compound	space group	system	method	remark	result
Ge3 La2 Pt2 Si1	Amm2	uniaxial [001] strain of +3%, laterally clamped	PET-OMat-S (machine-learned potential)	-	E_strained − E_unstrained 8.006 meV per atom; σ_uniaxial (tensile > 0) 3.954 GPa
LaScCu2O4	P-3m1	-	DFT (PBEsol)	without LO-TO splitting	highest Γ-point phonon frequency 718 1/cm
chalcopyrite CuGaS2	-	-	PET-MAD-S 1.6+D3(BJ) (machine-learned potential)	-	heat of formation -0.78 eV per atom
Ni3 Rh2	Immm	-	DFT (r2SCAN)	doubtful: it includes the strain energy of another functional's geometry	heat of formation 0.03 eV per atom
C1 Si7	Pmm2	lattice parameters set to Ge7C values	MS2	-	theoretical E_gap 0.34 eV
In1 Np2 Pt2	P4/mbm	-	MACE-MPA-0 (machine-learned potential)	not the ground state	cell volume per atom 22.5 Å³/atom
MgMnW2O8	P2	spins up-up-down	DFT (PBEsol)	-	max. atomic spin moment m_s 3.857 μ_B; ΔE vs. the calculation with initially parallel spins -20.83 meV per Mn atom
BSe	Fm-3m	-	hybrid DFT (HSE06)	-	theoretical E_gap 0.00 eV
C10H15N3S8	P1	-	rVV10	-	heat of formation -0.06 eV per atom
Fe3C	P6322	-1.5% biaxial strain in the (0001) plane	PET-OMat-S (machine-learned potential)	-	E_strained − E_unstrained 4.213 meV per atom; average in-plane normal stress (+ tensile, − compressive) -4.519 GPa
Ge3 Se1 Te2	Pmmn	+1% (100) biaxial strain	hybrid DFT (HSE06)	-	cell volume per atom 26.2 Å³/atom
Mn5 Ni2 Pd1 Pt2	P4/mmm	-	MACE-MPA-0 (machine-learned potential)	-	C44 108.5 GPa; ν (Hill average) 0.359; polycrystalline longitudinal sound velocity 4.793 km s⁻¹; shear sound speed (polycrystalline) 2.248 km s⁻¹; Debye temperature (elastic) 311.9 K
Cr1 N4 Ti1 V2	Imma	Imma ordered phase, 46% dissimilar pairs	DFT (r2SCAN)	doubtful: it includes the strain energy of another functional's geometry	energy relative to the P2/m ordering -0.795 meV per atom
F5 Ge1 K2 Na1 O1	I4mm	-	SevenNet-l3i5 (machine-learned potential)	-	Voigt–Reuss–Hill shear modulus 21.90 GPa; isotropic Young's modulus in the Voigt–Reuss–Hill (VRH) scheme 54.91 GPa; C11 71.54 GPa; C12 29.00 GPa; C13 24.04 GPa; C33 46.66 GPa
Nb7 Ni1	R-3m	-	DFT (r2SCAN)	-	cell volume per atom 17.1 Å³/atom
InAl3BAs5	Cm	-	DFT (PBEsol)	-	cell volume per atom 21.7 Å³/atom
ordered Cd0.25Mg0.75O	Pmm2	-	MACE-MPA-0 (machine-learned potential)	-	Voigt–Reuss–Hill shear modulus 37.90 GPa; isotropic Young's modulus in the Voigt–Reuss–Hill (VRH) scheme 100.5 GPa; ν (Hill average) 0.326; polycrystalline longitudinal sound velocity 6.135 km s⁻¹; shear sound speed (polycrystalline) 3.116 km s⁻¹; Debye temperature (elastic) 439.3 K
NaSrSbCl6	P312	-	BLYP	-	Voigt–Reuss–Hill shear modulus 7.32 GPa; isotropic Young's modulus in the Voigt–Reuss–Hill (VRH) scheme 19.77 GPa; C11 36.28 GPa; C12 21.89 GPa; C13 16.26 GPa
Cr3 Mn4	I4/mmm	-	MEAM (force field)	-	lowest optical phonon frequency at Γ (imaginary shown as negative) 104.0 1/cm
As2 Ca1 Co2	I4/mmm	-	HISS	-	total magnetic moment per atom 0.35 μ_B/atom
Ir2 Mo5 Ti1	P-4m2	+4.5% uniaxial strain parallel to [100]	DFT (PBEsol)	-	cell volume per atom 15.4 Å³/atom
Ga1 In1 Se1 Te1	P-6m2	-	r2SCAN+D3(BJ)	-	a-axis length 4.035 Å; unit cell dimension c 16.89 Å; ρ 5.456 g/cm³; average distance from each atom to its closest neighbor 2.634 Å
As2 La2 Ni2 Si1 Sn1	P4mm	-0.5% (001) biaxial strain	DFT (r2SCAN)	-	perpendicular strain ε_⊥ along the (001) normal 0.423 %
Nb5 Ni1	Cmmm	+2% uniaxial strain parallel to [001]	WC	-	theoretical E_gap 0.00 eV